* Sc$_2$Ir$_2$Al [Immm]: DFT-r2SCAN E$_f$ -1.0 eV atom⁻¹
* CAsF₅N₂OTe₂ [No. 14]: r²SCAN+rVV10 E$_f$ -1.1 eV atom⁻¹